First-principles data

| Formula | Space group | Method | States at the Fermi level [per eV per atom] |
|---|---|---|---|
| ZrCu$_{2}$P$_{2}$ | #164 | r2SCAN | 0.11 |